Calculated properties

B vacancy in LiBO2 (I-42d) was studied in r2SCAN with HSE06 band edges, where its triple donor level (+2/+3) above Ev equals 0.82 eV, its triple donor level (+2/+3) below Ec equals 8.39 eV, its double donor level (+1/+2) above Ev equals 1.54 eV, its double donor level (+1/+2) below Ec equals 7.67 eV, its donor level (0/+1) above Ev equals 2.04 eV and its donor level (0/+1) below Ec equals 7.17 eV.
Within r2SCAN with HSE06 band edges, Cl on O's site in MgTa2O6 (Pbcn) (site 8d at 0.08 0.12 0.59) (remark: further charges may be stable) is found to have a spectral width of the emission at room temperature (h⁺ capture, initial q = 0) of 0.71 eV.
Within r2SCAN, the GdTi6Sn4 (0001) surface (R-3m, #166) (outermost layer Sn, subsurface 3 Ti) is found to have an azimuthally averaged tensile surface stress of 2.2 N/m.
Within r2SCAN+rVV10 with HSE06 band edges, a magnesium monovacancy in MgZnSn2As4 (I-4, #82) (remark: further charges may be stable) is found to have a full width at half maximum of the emission band at room temperature for electron capture at charge +1 of 0.24 eV.